crystal  space group  case  method  remark  surface energy [J/m²]  observed
LiSrZnF6  P312  (11-20) surface, 7.7 Å film  HSE12s  doubtful: it includes the strain energy of another functional's geometry  0.4  -
YIrO4  P2_1/c, No. 14  (001)-oriented surface, t_film = 7.2 Å  SevenNet-0 (machine-learned potential)  -  0.9  -
bcc V  -  (0001)-oriented surface, t_film = 10.6 Å  HSE06 hybrid DFT  doubtful: it includes the strain energy of another functional's geometry  2.8  V (bcc, Im-3m): mean surface energy 2.5 J/m²
CaMgYZn  P4mm, No. 99  (110)-oriented surface, t_film = 7.6 Å  HSE06 hybrid DFT  doubtful: it includes the strain energy of another functional's geometry  0.8  -
Sr2ScZrO6  P2_1/c, No. 14  (010)-oriented surface, t_film = 5.8 Å  DFT (PBEsol)  -  1.1  -
Ta2Nb2CN3  P-3m1  (11-20) surface, 7.7 Å film  HSE06 hybrid DFT  doubtful: it includes the strain energy of another functional's geometry  2.6  -
Y2IrIn  P4/mmm, No. 123  (110)-oriented surface, t_film = 9.7 Å  SevenNet-0 (machine-learned potential)  -  0.9  -
CdHgS2  P-4m2, No. 115  (100)-oriented surface, t_film = 10.4 Å  r2SCAN meta-GGA  -  0.4  -
Ca3Pd2Au  P4/mmm  (110) surface, 7.4 Å film  HSE12  doubtful: it includes the strain energy of another functional's geometry  0.7  -
Ti3Ru  P4/mmm  (110) surface, 6.4 Å film  PET-OMAD-S (machine-learned potential)  -  2.0  -
Rh4Pt5  I4/mmm, No. 139  (110)-oriented surface, t_film = 11.6 Å  DFT (PBEsol)  -  2.4  -
Ba2Ag  P-3m1, No. 164  (10-10)-oriented surface, t_film = 12.3 Å  SevenNet-l3i5 (machine-learned potential)  -  0.2  -